First-principles data

According to Slack's formula on r2SCAN's elastic constants, rhombohedral B2 Cr1 Fe1 O6 [R-3, No. 148] has a phonon thermal conductivity at T = 300 K (Slack model) of 23.0 W m-1 K-1.
At the DFT-r2SCAN level, Gd3BSb [Pm-3m] shows a formation energy of -0.58 eV/atom.
At the DFT-r2SCAN level, tetragonal thallium strontium cobalt oxide Tl2Sr2CoO7 [P-421m, No. 113] shows a formation energy of -1.57 eV/atom.
According to r2SCAN+U, triclinic Na11 Ni4 O19 Te3 [P1, No. 1] has a calculated Eg of 0.98 eV.
According to DFT-PBE, TiWC2 [R-3m] has an average volume per atom of 10.3 A^3/atom.
According to r2SCAN+rVV10, 3R-Ta2CS2 has a density ρ of 9.19 g/cc, a cohesive energy of 7.15 eV/atom and a DOS at EF of 0.13 per eV per atom.
According to r2SCAN+rVV10, trigonal thorium telluride ThTe2 [P-3m1, No. 164] has an average volume per atom of 40.0 A^3/atom.
According to DFT-r2SCAN, orthorhombic intermetallic YNiPb [Pnma, No. 62] has a rigidity modulus of 39 GPa and a Young's modulus E of 102 GPa.